formula, symmetry, system, method, remark, result
Al3Co4Ni, P4mm, -, PBEsol+DMFT, -, maximum long-time d-shell magnetic moment in the paramagnetic phase 1.153 μB; max. instantaneous d moment 1.710 μB; m*/m_band 2.975
MoCo2Ti, P4/mmm, at 10 GPa, r²SCAN-L, -, calculated band-gap energy 0.00 eV
Cu2SSiTe3Zn, Pc, -, MACE-MPA-0 (machine-learned potential), -, min. optical phonon freq. at Γ (imag. as negative) 45.07 cm⁻¹
C10H10Au2Cl2N2Se2, P-1, -, PBEsol+D3(BJ), doubtful: it includes the strain energy of another functional's geometry, heat of formation 0.03 eV per atom